Computed values

Calculations on Cd₂Zn₂SSeTe₂ in Pmm2, orthorhombic with PBEsol (remark: doubtful: it includes the strain energy of another functional's geometry) yield a ΔE$_{f}$ of -0.5 eV atom⁻¹. Calculations on tetragonal barium zirconium hafnium oxide Ba$_{2}$ZrHfO$_{6}$ in P4/mmm with LAK (remark: doubtful: it includes the strain energy of another functional's geometry) yield a ΔE$_{f}$ of -3.7 eV atom⁻¹. Calculations on anatase (titanium dioxide) with MACE-MPA-0+D3(BJ) (machine-learned potential) yield a ΔE$_{f}$ of -3.2 eV atom⁻¹. In the lab, it shows a formation enthalpy of -933.03 kJ/mol (anatase, 298 K). Calculations on TaNbP2 in P-6m2 with PBEsol yield a ΔE$_{f}$ of -1.1 eV atom⁻¹. With PBE, we obtain for tetragonal calcium strontium titanium oxide CaSrTi$_{2}$O$_{6}$ in P4/mmm a ΔE$_{f}$ of -3.1 eV atom⁻¹. Calculations on CsScCl4 in P42/nmc with rev-vdW-DF2 (remark: doubtful: it includes the strain energy of another functional's geometry) yield a ΔE$_{f}$ of -2.3 eV atom⁻¹. With r²SCAN+D3(BJ), we obtain for trigonal ordered AlSe$_{0.75}$S$_{0.25}$ in P3m1 a ΔE$_{f}$ of -0.9 eV atom⁻¹. Calculations on HfSi2CGe2 in P3m1 with PBE (remark: doubtful: the cells may differ in a second way, such as a distortion that only some of them made, so their differences needn't come from the stated change) yield a ΔE$_{f}$ of 0.2 eV atom⁻¹. With SCAN, we obtain for ScCu2GaO4 in P312 (remark: doubtful: it includes the strain energy of another functional's geometry) a ΔE$_{f}$ of -2.1 eV atom⁻¹. With PBE+D3(BJ), we obtain for Al3B3N4P2 in Amm2 a ΔE$_{f}$ of -0.2 eV atom⁻¹. With optB86b-vdW, we obtain for TaNb2SbO10 in Pm (remark: doubtful: it includes the strain energy of another functional's geometry) a ΔE$_{f}$ of -2.5 eV atom⁻¹. With PBE, we obtain for trigonal Hg$_{2}$AsCl in P3m1 a ΔE$_{f}$ of -0.2 eV atom⁻¹.